| Formula | Symmetry | Theory | Result |
|---|---|---|---|
| Ta2Rh2Pt | C2/m | r²SCAN | principal EFG component Vzz at the Pt site -7.63 ×10²¹ V/m²; Pt-site field-gradient asymmetry parameter 0.28 |
| hexagonal AuTi3N2 | No. 194 | r²SCAN | principal EFG component Vzz at the Au site -33.1 ×10²¹ V/m²; Au-site field-gradient asymmetry parameter 0.00; modulus of the gold nuclear quadrupole coupling e²Qq/h 438 MHz; highest zero-field quadrupole resonance frequency of the Au nuclei 219 MHz |